{"compound": "ScCr2Ga4", "space_group": "I4/mmm", "method": "r2SCAN", "elastic constant (C11) [GPa]": 168, "elastic constant (C12) [GPa]": 74.3, "elastic constant (C13) [GPa]": 40.2, "elastic constant (C33) [GPa]": 164, "elastic constant (C44) [GPa]": 57.4, "elastic constant (C66) [GPa]": 85.4}
{"compound": "Nb5V3S20", "space_group": "Cm", "method": "r2SCAN+rVV10", "elastic constant (C46) [GPa]": 13.4}
{"compound": "Zr2MoCo", "space_group": "P4/mmm", "method": "r2SCAN", "elastic constant (C11) [GPa]": 215, "elastic constant (C12) [GPa]": 119, "elastic constant (C13) [GPa]": 86.0, "elastic constant (C33) [GPa]": 242, "elastic constant (C44) [GPa]": 43.3, "elastic constant (C66) [GPa]": 52.7}
{"compound": "YCo2", "space_group": "P6/mmm", "method": "r2SCAN", "elastic constant (C11) [GPa]": 197, "elastic constant (C12) [GPa]": 111, "elastic constant (C13) [GPa]": 51.1, "elastic constant (C33) [GPa]": 161, "elastic constant (C44) [GPa]": 47.7}
{"compound": "Ag2Cl13", "space_group": "P-1", "method": "r2SCAN+rVV10", "elastic constant (C44) [GPa]": 5.5, "elastic constant (C55) [GPa]": 4.8, "elastic constant (C66) [GPa]": 2.3, "elastic constant (C14) [GPa]": 1.3, "elastic constant (C15) [GPa]": -2.1, "elastic constant (C16) [GPa]": 0.5}
{"compound": "V6Zn2C", "space_group": "P-62m", "method": "r2SCAN", "elastic constant (C11) [GPa]": 255, "elastic constant (C12) [GPa]": 142, "elastic constant (C13) [GPa]": 115, "elastic constant (C33) [GPa]": 348, "elastic constant (C44) [GPa]": 115}
{"compound": "C5H16Cl2O9P2Zn", "space_group": "P-1", "method": "r2SCAN+rVV10", "elastic constant (C11) [GPa]": 34.5, "elastic constant (C12) [GPa]": 12.5, "elastic constant (C13) [GPa]": 8.8, "elastic constant (C22) [GPa]": 39.2, "elastic constant (C23) [GPa]": 12.6, "elastic constant (C33) [GPa]": 19.0}
{"compound": "La2SeF4", "space_group": "P4_2/mnm", "method": "r2SCAN", "elastic constant (C11) [GPa]": 113, "elastic constant (C12) [GPa]": 88.4, "elastic constant (C13) [GPa]": 70.8, "elastic constant (C33) [GPa]": 183, "elastic constant (C44) [GPa]": 52.2, "elastic constant (C66) [GPa]": 47.6}